Simulation summary

Crystal; Space group; Case; Method; Remark; Result
Cu3Ni2Ru2; R3m, No. 160; Ag dopant on a Ru site (next to 6 Cu and 6 Ru), 12.5% Ag; r²SCAN; -; "unit-cell edge length a 2.590 Å; unit-cell parameter c 43.58 Å; avg. dopant–NN distance (12 neighbors) 2.632 Å; relative change in mean atomic volume 0.889 %"
(111) BiCs2F6 surface; Fm-3m, No. 225; 10.7 Å film; HSE06; -; electronic DOS in a window of about ±0.2 eV centered on the Fermi energy 0.521 states/eV per atom
(010) IMgSbSe2 surface; C2/m, No. 12; 4.0 Å film; HSE06; -; "average nearest-neighbor distance ⟨d_NN⟩ 2.612 Å; slab thickness d between the centres of the outermost atoms 3.251 Å; smallest interatomic separation 2.541 Å"
AsBeHSr; P4/nmm, No. 129; neutral O interstitial, 32-atom cell, from the pure elements; r²SCAN; -; formation enthalpy -3.56 eV
(100) N3V4 surface; I4/mmm, No. 139; 4.0 Å film; r²SCAN; -; "average nearest-neighbor distance ⟨d_NN⟩ 1.963 Å; slab thickness d between the centres of the outermost atoms 2.462 Å; smallest interatomic separation 1.939 Å"
AgAuS4SnSr; C2, No. 5; -; PET-OMat-S+D3(BJ) (machine-learned potential); -; "polycrystalline transverse sound velocity 1.415 km s⁻¹; Θ_D (elastic) 164.7 K"
M-type LuTaO4; C2/c; Nb substituting for Lu, 1 in 4; mTASK; -; "total spin magnetic moment of the cell 2 μB; maximum local spin moment 1.621 μB"
Mg2Ru2Sn; P4/mbm; -; MACE-MPA-0 (machine-learned potential); -; V/N 18.3 Å3/atom
Ru2CoAl3; P4/mmm; (101) surface, 8.4 Å film; mTASK; doubtful: the cells may be in different spin or electronic states, so their differences needn't come from the stated change; work function Φ 3.43 eV
yuanjiangite (AuSn); -; W dopant on an Au site, 1 in 16; PBEsol; -; ΔE_sub 2.48 eV
AuCu8; I4/mmm, No. 139; -; PBEsol+D3(BJ); -; electronic DOS in a window of about ±0.2 eV centered on the Fermi energy 0.296 states/eV per atom
(010) Ca3Pd2Sn3 surface; C2/m, No. 12; 9.2 Å film; HSE06; -; calculated VBM–CBM gap 0.00 eV
RuYZn2; I4/mmm, No. 139; -; HSE06; -; calculated VBM–CBM gap 0.00 eV
AuMgPdPt; Pmmm, No. 47; neutral Au vacancy, 32-atom cell; r²SCAN; -; "mean radial displacement of the defect's first coordination shell (positive outward) -0.057 Å; greatest distance moved by any host atom 0.091 Å"
LaNa2S2SbTe2; P2/m, No. 10; -; PBEsol; -; Θ_D (elastic) 226.1 K
Mg5S4Se; I4/mmm, No. 139; -; LDA; without LO-TO splitting; ω_max(Γ) 353 cm⁻¹
(11-20) AuBiNiSn surface; P3m1, No. 156; 4.2 Å film; HSE06; -; calculated VBM–CBM gap 0.00 eV
(11-20) Cu7Pd2 surface; P-31m, No. 162; 9.0 Å film; r²SCAN+SOC; -; electronic DOS in a window of about ±0.2 eV centered on the Fermi energy 0.336 states/eV per atom
BeZn2Te3; Imm2; (100) surface, 4.2 Å film; PBEsol+D3; doubtful: it includes the strain energy of another functional's geometry; surface energy σ 0.53 J m-2
Al2GaN3; C2/m, No. 12; neutral Ga on the Al site (site 2 of 2), 48-atom cell, from the pure elements; r²SCAN+D4; doubtful: it includes the strain energy of another functional's geometry; formation enthalpy 2.58 eV
Co2PtNi9; P-3m1; -; r²SCAN; -; V/N 11.1 Å3/atom
MnPt4Pd3; I4/mmm; neutral Mn vacancy, 32-atom cell; PBEsol; -; "electronic DOS in a window of about ±0.4 eV centered on the Fermi energy 1.225 states/eV per atom; spin polarization ratio near the Fermi energy 14.70 %; total spin magnetic moment of the cell 12.3 μB; maximum local spin moment 3.671 μB"
(110) Ag8In3 surface; C2/m, No. 12; 3.7 Å film; r²SCAN; -; surface energy σ 0.88 J m-2
AlRu2Sc3; P4/mmm, No. 123; -; PET-MAD-S 1.6 (machine-learned potential); without LO-TO splitting; ω_max(Γ) 330 cm⁻¹
(110) CoRhSnTi surface; F-43m, No. 216; 4.4 Å film; PBEsol; not the ground state; surface energy σ 1.52 J m-2
Cl2O2W; Cc, No. 9; two-dimensional crystal, 1 layer; r²SCAN+rVV10; -; "average nearest-neighbor distance ⟨d_NN⟩ 1.973 Å; separation of the outermost nuclei along the surface normal 4.527 Å; unit-cell edge length a 3.867 Å; lattice parameter b 7.629 Å"
Fe4GaZn; C2/m, No. 12; -; HISS; -; "electronic DOS in a window of about ±0.2 eV centered on the Fermi energy 0.230 states/eV per atom; spin polarization ratio near the Fermi energy -2.92 %; maximum local spin moment 2.887 μB"
(100) GaNTi3 surface; P4/mbm, No. 127; 8.5 Å film; HSE06; doubtful: it includes the strain energy of another functional's geometry; surface energy σ 2.27 J m-2
(100) AgCuGe2La surface; I-4m2, No. 119; 6.4 Å film; r²SCAN; -; work function Φ 3.92 eV
Au2Bi2Sn; P-1, No. 2; Hg dopant on an Au site (7-fold site), 1 in 12; PBEsol; -; ΔE_sub 0.36 eV
CuAgB2C8N8; F-43m; -; PBEsol; -; "harmonic mean of the directional hole effective masses 4.901 mₑ; arithmetic mean of the Voigt and Reuss shear moduli 5.67 GPa; aggregate Young's modulus Y (VRH) 16.47 GPa; frequency of the highest optical mode at Γ in the computed cell 2353 cm⁻¹; median optical excitation energy 7.307 eV; Poisson's ratio (Hill) 0.451"
orthorhombic FeSi2; -; Na dopant on a Fe site (site 2 of 2), 1 in 16; r²SCAN; -; "unit-cell edge length a 10.02 Å; lattice parameter b 7.730 Å; unit-cell parameter c 7.783 Å; avg. dopant–NN distance (8 neighbors) 2.623 Å; relative change in mean atomic volume 2.740 %"